First-principles data

Task: estimate the DFT (r2SCAN) result for monoclinic O₆Rb₅Tc₂ [C2/c].
Answer: other spins edge below the valence band top 1.23 eV and other spins edge above the conduction band bottom 0.17 eV

Q: What does DFT (r2SCAN) give for orthorhombic InLa₃Mg₂Pt₃ [Amm2]?
A: The plasma frequency is 3.24 eV, the rms Fermi velocity is 3.80 ×10⁵ m/s, the resistivity times mean free path is 19.1 ×10⁻¹⁶ Ω m², the lowest plasma frequency is 2.38 eV, the highest plasma frequency is 4.15 eV and the resistivity times mean free path along best axis is 12.0 ×10⁻¹⁶ Ω m².

Task: estimate the r²SCAN+U+rVV10 result for FeCl2F2 [Cmmm].
Answer: energy above hull 196 meV/atom and density 3.02 g/cm³

Q: What does r²SCAN+rVV10 shifted to the HSE06 gap give for monoclinic Ca₂LiNpSe₄ [P2/m]?
A: The calculated onset above band gap is 0.00 eV, the onset of direct absorption at 10 per μm is 2.62 eV, the direct absorption at 589 nm is 4.7 per μm and the efficiency of an ideal solar cell 0.5 μm thick by direct absorption is 32.9 %.